Simulation summary

Formula & Case & Theory & Remark & Effective coordination number in cation layer 7 (counted from the face with the higher vacuum level) & Effective coordination number in cation layer 8 (counted from the face with the higher vacuum level) \\
\hline
M-phase (P21/c) Hf0.5Zr0.5O2 (011) film with 8 layers of metal ions and vacuum on both sides & alternating Hf/Zr layers, coverage of 3 HCl per 38 Å² surface cell on each side & r2SCAN+rVV10 & not checked against measurements; some molecules are loosely bound and turn easily; sensitive to the arrangement of H & 6.6 & 6.6 \\